Calculated properties

(2×2)-O/Ru(0001) (0.25 ML, hcp hollow), Cl atom (bonded to Nb, and to Ru of the surface; one of 2 alike) of intact adsorbed NbCl5, surface coverage 0.99 nm⁻² | r2SCAN+rVV10 | bond length Cl-Nb 2.47 Å | bond length Cl-Ru (to the surface) 2.46 Å | height above the adsorbate-free surface's top heavy atom 1.3 Å